Calculated properties

formula  space group  case  method  remark  result
SrAu2As4  Fddd  197Au Mössbauer spectrum  r2SCAN+rVV10  -  ΔE$_Q$(Au) -6.87 mm/s; main component V$_{zz}$ of the EFG tensor at Au -64.5 ×10²¹ V/m²; Au-site field-gradient asymmetry parameter 0.15
NiAuZn  I4mm, #107  197Au Mössbauer spectrum  DFT (r2SCAN)  -  ΔE$_Q$(Au) 0.62 mm/s; main component V$_{zz}$ of the EFG tensor at Au 5.87 ×10²¹ V/m²; Au-site field-gradient asymmetry parameter 0.00
FeCoIr$_2$  P4/mmm, #123  -  DFT (r2SCAN)  -  main component V$_{zz}$ of the EFG tensor at Ir 10.7 ×10²¹ V/m²; Ir-site field-gradient asymmetry parameter 0.30; Ir quadrupolar coupling constant C$_Q$ (absolute value) 212 MHz; maximum iridium nuclear quadrupole resonance (NQR) frequency 108 MHz
SrCaO2  I41/amd  Co on Ca's site  r2SCAN with HSE06 band edges  -  triple donor level (+2/+3) above E$_v$ 0.17 eV
LaAu$_4$Zn$_9$  I4/mcm, #140  197Au Mössbauer spectrum  DFT (r2SCAN)  -  ΔE$_Q$(Au) 0.98 mm/s; main component V$_{zz}$ of the EFG tensor at Au 8.00 ×10²¹ V/m²; Au-site field-gradient asymmetry parameter 0.98
Ba$_3$B$_2$N$_4$  P2$_1$2$_1$2$_1$, #19  -  DFT (r2SCAN)  -  √⟨u²⟩ per Cartesian component for Ba at 0 K 0.040 Å; √⟨u²⟩ per Cartesian component for B at 0 K 0.061 Å; √⟨u²⟩ per Cartesian component for N at 0 K 0.071 Å
BSeF  R3m, #160  -  r2SCAN+rVV10  -  u$_{rms}$,∥c(B, 298 K) 0.146 Å; rms displacement of B perpendicular to c at 298 K 0.093 Å; u$_{rms}$,∥c(Se, 298 K) 0.158 Å; rms displacement of Se perpendicular to c at 298 K 0.075 Å; u$_{rms}$,∥c(F, 298 K) 0.144 Å; rms displacement of F perpendicular to c at 298 K 0.162 Å
Sr$_2$MnHfO$_6$  C2/m, #12  -  r2SCAN+SOC  -  orbital magnetic moment of manganese with spins along [0.71 −0.52 1] -0.021 Bohr magnetons; orbital magnetic moment of manganese with spins along [0.56 1 −0.34] -0.021 Bohr magnetons
AuAsTeO$_6$  P$\bar{3}$1c, #163  free holes  r2SCAN+SOC  The undoped crystal's own electrons and holes change the coefficient by 10 μV/K or more up to 10²¹ per cm³ at 300 K, up to 10²¹ at 600 K and up to 10²¹ at 900 K, and the second set's often at heavier doping and lower temperature too. Those values, of which some even have their sign reversed, hang on the overlap, and on giving electrons and holes the same relaxation time. r2SCAN can close a real gap  thermoelectric power at 600 K and a carrier density of 1e+18 cm⁻³ 10 uV/K; thermoelectric power at 600 K and a carrier density of 1e+19 cm⁻³ 11 uV/K; thermoelectric power at 600 K and a carrier density of 1e+20 cm⁻³ 18 uV/K
Ga$_2$S$_3$  R$\bar{3}$m, #166  free holes  HSE06+SOC  -  thermoelectric power at 600 K and a carrier density of 1e+18 cm⁻³ 755 uV/K; thermoelectric power at 600 K and a carrier density of 1e+19 cm⁻³ 557 uV/K; thermoelectric power at 600 K and a carrier density of 1e+20 cm⁻³ 360 uV/K; thermoelectric power at 600 K and a carrier density of 1e+21 cm⁻³ 176 uV/K
Sr2Au6Ge3  P-62m  -  DFT (r2SCAN)  -  universal anisotropy index (5G_V/G$_R$ + K$_V$/K$_R$ − 6) 5.1
SrGeWO6  P312  -  DFT (r2SCAN)  -  √⟨u²⟩ per Cartesian component for Sr at 0 K 0.043 Å; √⟨u²⟩ per Cartesian component for Ge at 0 K 0.037 Å; √⟨u²⟩ per Cartesian component for W at 0 K 0.031 Å; √⟨u²⟩ per Cartesian component for O at 0 K 0.056 Å
La$_2$HgC$_2$  C2/c, #15  -  DFT (r2SCAN)  -  Hg quadrupolar coupling constant C$_Q$ (absolute value) 137 MHz; maximum mercury nuclear quadrupole resonance (NQR) frequency 68.5 MHz
PtAu$_{14}$In  Amm2, #38  -  DFT (r2SCAN)  -  main component V$_{zz}$ of the EFG tensor at Pt 8.43 ×10²¹ V/m²; Pt-site field-gradient asymmetry parameter 0.10
YSc$_2$Au$_4$Si$_4$  Immm, #71  197Au Mössbauer spectrum  DFT (r2SCAN)  -  ΔE$_Q$(Au) -0.84 mm/s; main component V$_{zz}$ of the EFG tensor at Au -7.53 ×10²¹ V/m²; Au-site field-gradient asymmetry parameter 0.56
BaY$_2$Si$_2$O$_7$F$_2$  P$\bar{1}$, #2  vanadium at the yttrium position, 2i site at (0.17, 0.2, 0.62), under the growth conditions most favorable for the defect  r2SCAN with HSE06 band edges  -  formation energy (charge +2, Fermi level at VBM) -2.58 eV; formation energy (charge +1, Fermi level at VBM) -1.34 eV; formation energy (charge 0, Fermi level at VBM) 0.99 eV; formation energy (charge -1, Fermi level at VBM) 5.11 eV; formation energy (charge -2, Fermi level at VBM) 12.30 eV